Relaxed structures from a DFT study of an adlayer of RuCp on Al/Ru-terminated RuAl(110)

They can include metastable forms and reference structures, such as a clean host or a free molecule. Learned potentials proposed many of the starting structures, and made any amorphous part.

A slab (Al56C15H15Ru59), relaxed in rev-vdW-DF2 with the first 56 atoms held:
145
Lattice="14.6617 0 0 -4.8872 12.0953 0 0 0 25" pbc="T T F"
Al 3.665 0 6
Al 10.996 0 6
Ru 1.222 0.864 6
Ru 8.553 0.864 6
Al 6.109 1.728 6
Al 13.44 1.728 6
Ru 3.665 2.592 6
Ru 10.996 2.592 6
Al 1.222 3.456 6
Al 8.553 3.456 6
Ru -1.222 4.32 6
Ru 6.109 4.32 6
Al 3.665 5.184 6
Al 10.996 5.184 6
Ru 1.222 6.048 6
Ru 8.553 6.048 6
Al -1.222 6.912 6
Al 6.109 6.912 6
Ru 3.665 7.776 6
Ru 10.996 7.776 6
Al 1.222 8.639 6
Al 8.553 8.639 6
Ru -1.222 9.503 6
Ru 6.109 9.503 6
Al -3.665 10.367 6
Al 3.665 10.367 6
Ru 1.222 11.231 6
Ru 8.553 11.231 6
Al 0 0 8.116
Al 7.331 0 8.116
Ru 4.887 0.864 8.116
Ru 12.218 0.864 8.116
Al 2.444 1.728 8.116
Al 9.774 1.728 8.116
Ru 0 2.592 8.116
Ru 7.331 2.592 8.116
Al 4.887 3.456 8.116
Al 12.218 3.456 8.116
Ru 2.444 4.32 8.116
Ru 9.774 4.32 8.116
Al 0 5.184 8.116
Al 7.331 5.184 8.116
Ru -2.444 6.048 8.116
Ru 4.887 6.048 8.116
Al 2.444 6.912 8.116
Al 9.774 6.912 8.116
Ru 0 7.776 8.116
Ru 7.331 7.776 8.116
Al -2.444 8.639 8.116
Al 4.887 8.639 8.116
Ru 2.444 9.503 8.116
Ru 9.774 9.503 8.116
Al 0 10.367 8.116
Al 7.331 10.367 8.116
Ru -2.444 11.231 8.116
Ru 4.887 11.231 8.116
Al 13.479 1.764 10.147
Al 8.551 3.454 10.093
Al -1.176 6.941 10.149
Al -1.261 12.068 10.141
Al 10.992 0.009 10.197
Ru 1.223 0.865 10.2
Al 6.117 1.726 10.201
Al 1.22 3.454 10.209
Ru -1.24 4.344 10.248
Ru 6.107 4.302 10.249
Al 3.665 5.173 10.203
Al 10.992 5.175 10.201
Ru 1.232 6.043 10.202
Ru 8.568 6.046 10.249
Al 6.112 6.907 10.199
Ru 3.664 7.759 10.2
Al 1.223 8.644 10.219
Al 8.555 8.646 10.207
Ru -1.22 9.505 10.202
Ru 6.1 9.524 10.249
Al 3.619 10.337 10.153
Al -3.665 10.366 10.205
Ru 8.54 11.251 10.245
Ru 8.553 0.855 10.31
Ru 3.683 2.576 10.251
Ru 11.001 2.588 10.31
Ru 11.006 7.752 10.256
Ru 1.207 11.255 10.252
Ru 4.806 0.808 12.276
Ru 12.314 0.905 12.29
Al 2.401 1.753 12.342
Ru -0.014 2.569 12.31
Ru 7.405 2.648 12.297
Ru 2.427 4.338 12.303
Ru 9.681 4.268 12.297
Al 0.02 5.161 12.345
Ru -2.386 6.108 12.276
Ru 4.854 6.064 12.303
Ru -0.008 7.746 12.309
Ru 7.322 7.77 12.298
Al 4.881 8.598 12.339
Al -2.413 8.691 12.35
Ru 2.47 9.489 12.312
Ru 9.808 9.506 12.297
Ru 4.834 11.166 12.293
Ru -2.401 11.25 12.305
Al -4.815 12.078 12.34
Al 4.848 3.501 12.424
Al 12.241 3.474 12.448
Al 7.271 5.233 12.353
Al 2.422 6.917 12.358
Al 9.736 6.953 12.44
Al 0.022 10.301 12.351
Al 7.392 10.311 12.395
Al 9.804 1.689 12.477
Al 2.424 12.061 12.45
Ru 6.07 1.77 14.081
Ru 10.943 5.23 14.087
Ru 6.233 11.944 14.089
H 6.877 9.424 15.522
C 6.668 10.471 15.733
H 8.716 11.406 15.652
H 3.685 2.267 15.815
H -1.913 6.894 15.82
H 10.12 7.536 15.77
C 7.646 11.523 15.81
C 4.744 2.038 15.905
C 5.808 3.005 15.944
H 5.683 4.085 15.901
C 11.919 6.199 15.913
C 10.532 6.534 15.873
H -0.101 11.893 15.94
C 5.322 0.743 15.975
C 6.746 0.9 16.033
H 12.944 4.208 16.036
C 12.019 4.781 16.015
H 8.685 5.258 16.023
C 9.77 5.324 16.016
H 4.445 10.49 16.014
C 5.386 11.032 16.005
H 7.468 0.089 16.076
C 11.853 0.639 16.102
C 7.042 2.302 16.058
H 8.03 2.753 16.091
C 10.688 4.242 16.098
C 10.451 0.342 16.192
H 12.312 1.617 16.205
H 10.437 3.189 16.18
H 9.66 1.056 16.406

A slab (Al56C15H15Ru59), relaxed in rev-vdW-DF2 with the first 56 atoms held:
145
Lattice="14.6617 0 0 -4.8872 12.0953 0 0 0 25" pbc="T T F"
Al 3.665 0 6
Al 10.996 0 6
Ru 1.222 0.864 6
Ru 8.553 0.864 6
Al 6.109 1.728 6
Al 13.44 1.728 6
Ru 3.665 2.592 6
Ru 10.996 2.592 6
Al 1.222 3.456 6
Al 8.553 3.456 6
Ru -1.222 4.32 6
Ru 6.109 4.32 6
Al 3.665 5.184 6
Al 10.996 5.184 6
Ru 1.222 6.048 6
Ru 8.553 6.048 6
Al -1.222 6.912 6
Al 6.109 6.912 6
Ru 3.665 7.776 6
Ru 10.996 7.776 6
Al 1.222 8.639 6
Al 8.553 8.639 6
Ru -1.222 9.503 6
Ru 6.109 9.503 6
Al -3.665 10.367 6
Al 3.665 10.367 6
Ru 1.222 11.231 6
Ru 8.553 11.231 6
Al 0 0 8.116
Al 7.331 0 8.116
Ru 4.887 0.864 8.116
Ru 12.218 0.864 8.116
Al 2.444 1.728 8.116
Al 9.774 1.728 8.116
Ru 0 2.592 8.116
Ru 7.331 2.592 8.116
Al 4.887 3.456 8.116
Al 12.218 3.456 8.116
Ru 2.444 4.32 8.116
Ru 9.774 4.32 8.116
Al 0 5.184 8.116
Al 7.331 5.184 8.116
Ru -2.444 6.048 8.116
Ru 4.887 6.048 8.116
Al 2.444 6.912 8.116
Al 9.774 6.912 8.116
Ru 0 7.776 8.116
Ru 7.331 7.776 8.116
Al -2.444 8.639 8.116
Al 4.887 8.639 8.116
Ru 2.444 9.503 8.116
Ru 9.774 9.503 8.116
Al 0 10.367 8.116
Al 7.331 10.367 8.116
Ru -2.444 11.231 8.116
Ru 4.887 11.231 8.116
Al 13.48 1.766 10.145
Al 8.551 3.453 10.096
Al -1.176 6.942 10.15
Al 3.616 10.335 10.15
Al -1.261 12.069 10.142
Al 10.992 0.011 10.194
Ru 1.222 0.865 10.2
Al 6.117 1.728 10.203
Ru 3.682 2.576 10.249
Al 1.219 3.455 10.209
Ru -1.241 4.345 10.248
Ru 6.107 4.304 10.248
Al 3.665 5.173 10.202
Al 10.991 5.175 10.202
Ru 1.232 6.043 10.202
Ru 8.568 6.048 10.249
Al 6.112 6.909 10.199
Ru 3.664 7.76 10.2
Al 1.222 8.645 10.22
Al 8.555 8.647 10.207
Ru -1.22 9.506 10.202
Al -3.666 10.366 10.206
Ru 8.539 11.252 10.247
Ru 8.552 0.853 10.312
Ru 11.001 2.588 10.313
Ru 11.006 7.753 10.255
Ru 6.1 9.527 10.251
Ru 1.206 11.256 10.251
Ru 4.805 0.81 12.277
Ru 12.315 0.909 12.285
Al 2.397 1.756 12.337
Ru -0.019 2.573 12.311
Ru 7.4 2.65 12.305
Ru 2.42 4.342 12.301
Ru 9.679 4.274 12.302
Al 0.015 5.166 12.345
Ru -2.389 6.11 12.275
Ru 4.851 6.071 12.302
Ru -0.011 7.751 12.309
Ru 7.317 7.777 12.299
Al 4.878 8.602 12.341
Al -2.417 8.694 12.347
Ru 2.468 9.497 12.313
Ru 9.803 9.512 12.298
Ru 4.826 11.167 12.283
Ru -2.404 11.252 12.305
Al -4.816 12.081 12.345
Al 4.84 3.511 12.413
Al 7.269 5.237 12.352
Al 2.419 6.923 12.359
Al 9.731 6.961 12.434
Al 0.02 10.305 12.352
Al 7.386 10.32 12.409
Al 9.796 1.7 12.477
Al 12.235 3.483 12.453
Al 2.414 12.073 12.455
Ru 6.032 1.823 14.086
Ru 10.923 5.257 14.091
Ru 6.197 11.99 14.079
H 6.778 9.529 15.646
H 3.557 2.396 15.665
H 10.23 7.673 15.673
C 4.609 2.166 15.822
H 5.56 4.207 15.788
C 10.582 6.654 15.82
H -1.846 6.881 15.774
C 6.556 10.582 15.804
H 8.602 11.525 15.783
C 5.676 3.129 15.881
C 11.946 6.24 15.887
C 7.525 11.642 15.883
C 5.173 0.872 15.98
C 11.961 4.823 16.047
H 8.661 5.493 16.003
C 9.749 5.496 16.002
H 4.32 10.604 15.964
C 5.26 11.148 15.984
H -0.254 12.025 15.953
C 10.309 0.466 16.114
C 11.714 0.766 16.084
C 6.592 1.026 16.113
C 6.896 2.426 16.094
H 12.851 4.201 16.102
C 10.6 4.367 16.143
H 7.303 0.213 16.238
H 9.506 1.185 16.244
H 12.163 1.752 16.162
H 7.882 2.877 16.172
H 10.286 3.337 16.277

A slab (Al56C15H15Ru59), relaxed in rev-vdW-DF2 with the first 56 atoms held:
145
Lattice="14.6617 0 0 -4.8872 12.0953 0 0 0 25" pbc="T T F"
Al 3.665 0 6
Al 10.996 0 6
Ru 1.222 0.864 6
Ru 8.553 0.864 6
Al 6.109 1.728 6
Al 13.44 1.728 6
Ru 3.665 2.592 6
Ru 10.996 2.592 6
Al 1.222 3.456 6
Al 8.553 3.456 6
Ru -1.222 4.32 6
Ru 6.109 4.32 6
Al 3.665 5.184 6
Al 10.996 5.184 6
Ru 1.222 6.048 6
Ru 8.553 6.048 6
Al -1.222 6.912 6
Al 6.109 6.912 6
Ru 3.665 7.776 6
Ru 10.996 7.776 6
Al 1.222 8.639 6
Al 8.553 8.639 6
Ru -1.222 9.503 6
Ru 6.109 9.503 6
Al -3.665 10.367 6
Al 3.665 10.367 6
Ru 1.222 11.231 6
Ru 8.553 11.231 6
Al 0 0 8.116
Al 7.331 0 8.116
Ru 4.887 0.864 8.116
Ru 12.218 0.864 8.116
Al 2.444 1.728 8.116
Al 9.774 1.728 8.116
Ru 0 2.592 8.116
Ru 7.331 2.592 8.116
Al 4.887 3.456 8.116
Al 12.218 3.456 8.116
Ru 2.444 4.32 8.116
Ru 9.774 4.32 8.116
Al 0 5.184 8.116
Al 7.331 5.184 8.116
Ru -2.444 6.048 8.116
Ru 4.887 6.048 8.116
Al 2.444 6.912 8.116
Al 9.774 6.912 8.116
Ru 0 7.776 8.116
Ru 7.331 7.776 8.116
Al -2.444 8.639 8.116
Al 4.887 8.639 8.116
Ru 2.444 9.503 8.116
Ru 9.774 9.503 8.116
Al 0 10.367 8.116
Al 7.331 10.367 8.116
Ru -2.444 11.231 8.116
Ru 4.887 11.231 8.116
Al 3.713 0.036 10.137
Al 8.51 8.605 10.139
Al 3.664 10.366 10.1
Ru 1.236 0.836 10.248
Ru 8.563 0.852 10.246
Al 6.108 1.718 10.213
Al 13.479 1.746 10.155
Ru 3.663 2.606 10.2
Al 8.551 3.447 10.205
Al 1.216 3.452 10.209
Ru -1.222 4.32 10.199
Ru 6.109 4.319 10.204
Al 3.668 5.193 10.204
Al 11.001 5.185 10.21
Ru 8.556 6.034 10.201
Ru 1.218 6.065 10.249
Al -1.259 6.894 10.155
Al 6.111 6.921 10.213
Ru 3.656 7.787 10.244
Ru 10.985 7.799 10.249
Al 1.219 8.641 10.21
Ru 6.106 9.526 10.248
Al -3.668 10.364 10.187
Ru 1.227 11.209 10.245
Al 6.111 12.092 10.207
Ru 11 2.572 10.251
Ru -1.22 9.517 10.309
Ru 8.55 11.222 10.312
Al 7.257 0.076 12.349
Ru 4.824 0.859 12.311
Ru 12.256 0.917 12.3
Al 2.399 1.772 12.346
Ru -0.046 2.596 12.311
Ru 7.291 2.636 12.302
Al 12.198 3.502 12.349
Ru 2.459 4.294 12.296
Ru 9.761 4.34 12.298
Al 0.023 5.135 12.345
Ru -2.393 6.042 12.309
Ru 4.931 6 12.3
Al 9.821 6.863 12.349
Ru -0.042 7.722 12.305
Ru 7.398 7.779 12.312
Al 4.961 8.56 12.347
Ru 9.686 9.445 12.278
Ru 2.538 9.563 12.305
Ru 4.788 11.167 12.3
Ru -2.357 11.288 12.261
Al 0 0.034 12.438
Al 9.699 1.785 12.398
Al 4.87 3.434 12.362
Al 7.352 5.203 12.362
Al 2.522 6.848 12.386
Al -2.447 8.603 12.431
Al 0.058 10.367 12.459
Al 7.277 10.364 12.465
Ru 10.865 0.168 14.099
Ru 1.361 8.427 14.105
Ru -3.665 10.364 14.054
H 3.7 7.145 15.414
H 9.572 2.439 15.497
H 1.328 5.868 15.619
H 8.356 0.041 15.723
C 10.069 1.495 15.714
C 2.752 7.612 15.677
H 2.677 0.18 15.848
C 1.489 6.93 15.787
H -1.374 9.708 15.781
C 9.42 0.222 15.857
H 12.224 2.097 15.941
C -2.4 10.041 15.891
C -2.839 11.392 15.917
H -0.015 0.171 15.961
C 11.467 1.317 15.968
H 11.114 8.1 15.967
C 2.541 8.985 15.982
C -3.556 9.188 15.969
H 3.291 9.767 15.963
C 9.951 10.017 16.04
C -4.271 11.381 15.964
H 8.923 9.668 16.08
C 5.535 11.35 16.141
C 0.504 7.886 16.152
C 1.147 9.166 16.238
C 6.799 12.026 16.202
H -0.551 7.678 16.311
H 5.391 10.282 16.279
H 7.75 11.554 16.421
H 0.673 10.111 16.495

A slab (Al56C20H20Ru60), relaxed in rev-vdW-DF2 with the first 56 atoms held:
156
Lattice="14.6617 0 0 -4.8872 12.0953 0 0 0 25" pbc="T T F"
Al 3.665 0 6
Al 10.996 0 6
Ru 1.222 0.864 6
Ru 8.553 0.864 6
Al 6.109 1.728 6
Al 13.44 1.728 6
Ru 3.665 2.592 6
Ru 10.996 2.592 6
Al 1.222 3.456 6
Al 8.553 3.456 6
Ru -1.222 4.32 6
Ru 6.109 4.32 6
Al 3.665 5.184 6
Al 10.996 5.184 6
Ru 1.222 6.048 6
Ru 8.553 6.048 6
Al -1.222 6.912 6
Al 6.109 6.912 6
Ru 3.665 7.776 6
Ru 10.996 7.776 6
Al 1.222 8.639 6
Al 8.553 8.639 6
Ru -1.222 9.503 6
Ru 6.109 9.503 6
Al -3.665 10.367 6
Al 3.665 10.367 6
Ru 1.222 11.231 6
Ru 8.553 11.231 6
Al 0 0 8.116
Al 7.331 0 8.116
Ru 4.887 0.864 8.116
Ru 12.218 0.864 8.116
Al 2.444 1.728 8.116
Al 9.774 1.728 8.116
Ru 0 2.592 8.116
Ru 7.331 2.592 8.116
Al 4.887 3.456 8.116
Al 12.218 3.456 8.116
Ru 2.444 4.32 8.116
Ru 9.774 4.32 8.116
Al 0 5.184 8.116
Al 7.331 5.184 8.116
Ru -2.444 6.048 8.116
Ru 4.887 6.048 8.116
Al 2.444 6.912 8.116
Al 9.774 6.912 8.116
Ru 0 7.776 8.116
Ru 7.331 7.776 8.116
Al -2.444 8.639 8.116
Al 4.887 8.639 8.116
Ru 2.444 9.503 8.116
Ru 9.774 9.503 8.116
Al 0 10.367 8.116
Al 7.331 10.367 8.116
Ru -2.444 11.231 8.116
Ru 4.887 11.231 8.116
Al 13.481 1.76 10.146
Al 8.558 3.457 10.106
Al -1.222 6.912 10.114
Al 3.66 10.367 10.104
Al -1.263 12.064 10.146
Al 10.989 0.01 10.198
Ru 1.221 0.864 10.196
Al 6.116 1.72 10.198
Ru 3.682 2.575 10.245
Al 1.217 3.459 10.201
Ru -1.241 4.33 10.239
Ru 6.109 4.3 10.244
Al 3.664 5.178 10.204
Al 10.995 5.179 10.212
Ru 8.568 6.049 10.242
Ru 1.222 6.064 10.242
Al 6.109 6.912 10.191
Ru 3.649 7.775 10.242
Ru 10.996 7.76 10.242
Al 1.222 8.646 10.211
Al 8.553 8.646 10.204
Ru -1.204 9.494 10.239
Ru 6.109 9.524 10.244
Al -3.662 10.365 10.201
Ru 8.536 11.248 10.246
Ru 8.552 0.864 10.3
Ru 11.008 2.589 10.305
Ru 1.209 11.236 10.306
Ru 4.8 0.822 12.282
Ru 12.302 0.909 12.282
Al 2.392 1.734 12.341
Ru -0.014 2.576 12.309
Ru 7.388 2.652 12.297
Ru 2.424 4.303 12.294
Ru 9.712 4.281 12.311
Al 0.01 5.139 12.344
Al 7.31 5.224 12.343
Ru -2.39 6.098 12.299
Ru 4.9 6.055 12.297
Ru -0.054 7.729 12.299
Ru 7.316 7.772 12.297
Al 4.907 8.602 12.344
Al -2.455 8.687 12.344
Ru 2.507 9.548 12.309
Ru 9.791 9.524 12.294
Ru -2.432 11.25 12.309
Ru 4.826 11.174 12.295
Al -4.839 12.093 12.342
Al 4.843 3.51 12.418
Al 2.478 6.854 12.419
Al 9.739 6.973 12.418
Al 7.37 10.319 12.422
Al 7.314 0.022 12.468
Al 9.787 1.712 12.466
Al 12.239 3.488 12.459
Al -0.023 10.338 12.46
Ru 6.01 1.817 14.093
Ru 10.878 5.328 14.122
Ru 1.343 8.506 14.122
Ru 6.192 12.023 14.092
H 2.549 6.196 15.517
H 9.709 7.662 15.51
H 3.578 2.357 15.729
H 5.509 4.252 15.719
C 10.213 6.723 15.735
C 2.024 7.124 15.738
H 6.669 9.605 15.749
H -0.123 6.481 15.764
H -2.289 7.321 15.776
H 8.602 11.498 15.765
C 4.642 2.177 15.861
C 5.67 3.184 15.851
H 8.5 5.28 15.915
C 11.623 6.545 15.897
C 0.61 7.272 15.89
H 3.705 8.602 15.932
C 6.507 10.674 15.868
C 7.536 11.68 15.881
C 5.265 0.913 16.042
C 11.8 0.851 16.04
C 6.925 2.539 16.049
C 9.571 5.459 15.963
C 2.638 8.401 15.972
C 5.251 11.322 16.043
C 10.382 0.635 16.106
C 6.681 1.132 16.125
H 12.305 1.813 16.055
H 7.895 3.026 16.072
H 4.279 10.838 16.055
H -0.127 12.046 16.062
H 9.621 1.403 16.209
C 10.587 4.497 16.213
C 11.859 5.166 16.16
C 0.343 8.646 16.153
C 1.6 9.342 16.213
H 7.441 0.365 16.25
H -1.833 4.694 16.303
H -0.637 9.099 16.289
H 10.44 3.44 16.409
H 1.723 10.402 16.411

A slab (Al56C20H20Ru60), relaxed in rev-vdW-DF2 with the first 56 atoms held:
156
Lattice="14.6617 0 0 -4.8872 12.0953 0 0 0 25" pbc="T T F"
Al 3.665 0 6
Al 10.996 0 6
Ru 1.222 0.864 6
Ru 8.553 0.864 6
Al 6.109 1.728 6
Al 13.44 1.728 6
Ru 3.665 2.592 6
Ru 10.996 2.592 6
Al 1.222 3.456 6
Al 8.553 3.456 6
Ru -1.222 4.32 6
Ru 6.109 4.32 6
Al 3.665 5.184 6
Al 10.996 5.184 6
Ru 1.222 6.048 6
Ru 8.553 6.048 6
Al -1.222 6.912 6
Al 6.109 6.912 6
Ru 3.665 7.776 6
Ru 10.996 7.776 6
Al 1.222 8.639 6
Al 8.553 8.639 6
Ru -1.222 9.503 6
Ru 6.109 9.503 6
Al -3.665 10.367 6
Al 3.665 10.367 6
Ru 1.222 11.231 6
Ru 8.553 11.231 6
Al 0 0 8.116
Al 7.331 0 8.116
Ru 4.887 0.864 8.116
Ru 12.218 0.864 8.116
Al 2.444 1.728 8.116
Al 9.774 1.728 8.116
Ru 0 2.592 8.116
Ru 7.331 2.592 8.116
Al 4.887 3.456 8.116
Al 12.218 3.456 8.116
Ru 2.444 4.32 8.116
Ru 9.774 4.32 8.116
Al 0 5.184 8.116
Al 7.331 5.184 8.116
Ru -2.444 6.048 8.116
Ru 4.887 6.048 8.116
Al 2.444 6.912 8.116
Al 9.774 6.912 8.116
Ru 0 7.776 8.116
Ru 7.331 7.776 8.116
Al -2.444 8.639 8.116
Al 4.887 8.639 8.116
Ru 2.444 9.503 8.116
Ru 9.774 9.503 8.116
Al 0 10.367 8.116
Al 7.331 10.367 8.116
Ru -2.444 11.231 8.116
Ru 4.887 11.231 8.116
Al 3.667 0.002 10.108
Al 13.485 1.758 10.14
Al 8.51 8.612 10.14
Al 3.665 10.367 10.104
Ru 1.224 0.84 10.24
Al 6.11 1.718 10.213
Ru 3.676 2.584 10.238
Ru 11.012 2.568 10.243
Al 1.219 3.448 10.203
Al 8.589 3.472 10.164
Ru -1.222 4.326 10.195
Ru 6.116 4.3 10.243
Al 3.667 5.185 10.203
Al 10.996 5.183 10.212
Ru 8.553 6.045 10.195
Ru 1.218 6.064 10.246
Al -1.255 6.899 10.163
Al 6.111 6.917 10.202
Ru 3.653 7.785 10.236
Ru 10.981 7.797 10.244
Al 1.216 8.646 10.213
Ru 6.108 9.526 10.241
Al -3.664 10.367 10.198
Al 6.103 12.094 10.196
Ru 8.549 0.864 10.294
Ru -1.219 9.509 10.293
Ru 1.224 11.23 10.291
Ru 8.551 11.233 10.308
Ru 4.798 0.811 12.32
Ru 12.293 0.919 12.263
Al 2.379 1.771 12.343
Ru -0.043 2.592 12.307
Ru 7.355 2.648 12.32
Al 12.195 3.505 12.34
Ru 2.419 4.316 12.29
Ru 9.751 4.329 12.306
Al 7.346 5.223 12.346
Ru -2.415 6.037 12.304
Ru 4.914 6.052 12.29
Al 9.801 6.861 12.346
Ru -0.026 7.716 12.332
Ru 7.377 7.774 12.306
Al 4.952 8.594 12.339
Ru 9.689 9.448 12.275
Ru 2.533 9.558 12.303
Ru 4.815 11.182 12.305
Ru -2.38 11.284 12.303
Al 9.758 1.777 12.407
Al 4.826 3.508 12.389
Al -0.011 5.141 12.352
Al 2.504 6.861 12.395
Al -2.43 8.59 12.4
Al 0.028 0.015 12.452
Al 7.293 0.042 12.465
Al 0.033 10.327 12.458
Al 7.297 10.35 12.457
Ru 10.96 0.13 14.083
Ru 5.936 1.924 14.135
Ru 1.385 8.457 14.131
Ru -3.631 10.201 14.086
H 5.253 4.513 15.399
H 3.08 6.374 15.359
H -2.064 8.13 15.45
H 3.386 2.556 15.533
H 3.996 8.911 15.515
H 9.1 1.766 15.642
H 11.67 2.592 15.617
C 2.492 7.246 15.641
C 5.438 3.475 15.675
C 2.985 8.589 15.749
C -2.705 8.976 15.692
C 9.966 1.133 15.81
C 11.333 1.573 15.794
C 4.444 2.437 15.757
H 9.916 8.034 15.819
H -1.26 10.69 15.762
C 10.539 8.922 15.898
C -2.277 10.331 15.888
C 12.16 0.44 16
H 13.246 0.448 15.995
C 6.696 2.92 16.049
C 1.111 7.24 16.028
H 7.638 3.46 16.09
H 0.463 6.368 16.061
C 1.896 9.416 16.138
H 4.186 11.191 16.143
C 6.422 11.386 16.148
C 5.065 11.824 16.074
C 5.096 1.241 16.157
C 10.091 10.243 16.163
C -3.431 11.119 16.154
H 1.437 0.099 16.318
H 4.626 0.275 16.307
C 6.493 1.528 16.306
C 0.742 8.581 16.32
H 6.747 10.36 16.307
H 1.919 10.496 16.264
H 9.062 10.532 16.341
H 7.255 0.818 16.616
H -0.232 8.914 16.662

A slab (Al56C20H20Ru60), relaxed in rev-vdW-DF2 with the first 56 atoms held:
156
Lattice="14.6617 0 0 -4.8872 12.0953 0 0 0 25" pbc="T T F"
Al 3.665 0 6
Al 10.996 0 6
Ru 1.222 0.864 6
Ru 8.553 0.864 6
Al 6.109 1.728 6
Al 13.44 1.728 6
Ru 3.665 2.592 6
Ru 10.996 2.592 6
Al 1.222 3.456 6
Al 8.553 3.456 6
Ru -1.222 4.32 6
Ru 6.109 4.32 6
Al 3.665 5.184 6
Al 10.996 5.184 6
Ru 1.222 6.048 6
Ru 8.553 6.048 6
Al -1.222 6.912 6
Al 6.109 6.912 6
Ru 3.665 7.776 6
Ru 10.996 7.776 6
Al 1.222 8.639 6
Al 8.553 8.639 6
Ru -1.222 9.503 6
Ru 6.109 9.503 6
Al -3.665 10.367 6
Al 3.665 10.367 6
Ru 1.222 11.231 6
Ru 8.553 11.231 6
Al 0 0 8.116
Al 7.331 0 8.116
Ru 4.887 0.864 8.116
Ru 12.218 0.864 8.116
Al 2.444 1.728 8.116
Al 9.774 1.728 8.116
Ru 0 2.592 8.116
Ru 7.331 2.592 8.116
Al 4.887 3.456 8.116
Al 12.218 3.456 8.116
Ru 2.444 4.32 8.116
Ru 9.774 4.32 8.116
Al 0 5.184 8.116
Al 7.331 5.184 8.116
Ru -2.444 6.048 8.116
Ru 4.887 6.048 8.116
Al 2.444 6.912 8.116
Al 9.774 6.912 8.116
Ru 0 7.776 8.116
Ru 7.331 7.776 8.116
Al -2.444 8.639 8.116
Al 4.887 8.639 8.116
Ru 2.444 9.503 8.116
Ru 9.774 9.503 8.116
Al 0 10.367 8.116
Al 7.331 10.367 8.116
Ru -2.444 11.231 8.116
Ru 4.887 11.231 8.116
Al -1.172 6.949 10.146
Al 6.159 6.948 10.148
Al -3.714 10.329 10.148
Al 3.616 10.331 10.148
Al 3.672 0.016 10.196
Al 11.004 0.016 10.199
Ru 1.251 0.837 10.24
Ru 8.583 0.838 10.239
Al 6.158 1.758 10.154
Al 13.486 1.757 10.155
Al 1.175 3.426 10.154
Al 8.503 3.425 10.153
Ru -1.251 4.346 10.24
Ru 6.079 4.346 10.24
Al 3.658 5.168 10.198
Al 10.99 5.168 10.195
Ru 1.246 6.032 10.243
Ru 8.578 6.031 10.243
Ru 3.673 7.735 10.24
Ru 11.003 7.734 10.241
Al 1.222 8.639 10.222
Al 8.552 8.639 10.221
Ru -1.229 9.544 10.241
Ru 6.101 9.543 10.239
Ru 1.197 11.247 10.242
Ru 8.529 11.247 10.242
Ru 3.667 2.591 10.314
Ru 10.994 2.593 10.313
Al 0.015 0.006 12.343
Al 7.348 0.007 12.343
Ru 4.97 0.918 12.298
Ru 12.298 0.918 12.305
Ru 0.002 2.59 12.311
Ru 7.332 2.59 12.312
Ru 2.364 4.265 12.3
Ru 9.693 4.265 12.294
Al -0.014 5.175 12.343
Al 7.315 5.174 12.343
Ru -2.389 6.105 12.273
Ru 4.942 6.102 12.275
Ru -0.027 7.758 12.306
Ru 7.306 7.755 12.306
Al -2.444 8.641 12.329
Al 4.887 8.64 12.324
Ru 2.469 9.521 12.305
Ru 9.801 9.518 12.306
Ru -2.497 11.176 12.273
Ru 4.833 11.178 12.276
Al 2.393 6.967 12.432
Al 9.726 6.962 12.44
Al 0.05 10.313 12.434
Al 7.381 10.31 12.427
Al 2.418 1.707 12.469
Al 9.752 1.702 12.471
Al 4.913 3.479 12.47
Al 12.247 3.473 12.465
Ru 10.932 5.227 14.089
Ru 3.572 5.264 14.095
Ru -1.14 12.032 14.092
Ru 6.215 12.001 14.099
H 2.86 7.695 15.645
H 6.826 9.498 15.574
H -0.747 9.565 15.708
C 3.206 6.677 15.81
H 5.442 6.89 15.802
H 10.486 7.629 15.793
H 4.285 10.416 15.782
C 6.528 10.526 15.771
C -0.955 10.624 15.847
H -3.197 10.709 15.844
C 12.03 6.005 15.943
C 4.566 6.255 15.908
H -1.694 6.548 15.864
C 10.724 6.572 15.893
C 5.191 11.006 15.896
C -2.243 11.223 15.931
H 8.51 11.586 15.933
H 12.702 3.867 16.038
C 11.884 4.585 16.019
H 1.277 5.522 15.963
C 2.364 5.524 15.983
C 9.765 5.505 15.999
H 8.684 5.62 15.992
H 1.112 11.516 15.955
C 7.424 11.635 15.964
C 0.034 11.661 15.978
C 10.141 0.322 16.103
C 2.829 0.539 16.056
C 4.24 0.806 16.119
H 2.03 1.276 16.11
H 5.455 4.211 16.149
C 10.481 4.279 16.087
C 3.205 4.391 16.148
C 4.57 4.839 16.075
C 11.525 0.705 16.175
H 9.285 0.984 16.208
H 4.707 1.782 16.219
H 10.043 3.288 16.153
H 11.904 1.708 16.343
H 2.876 3.366 16.286
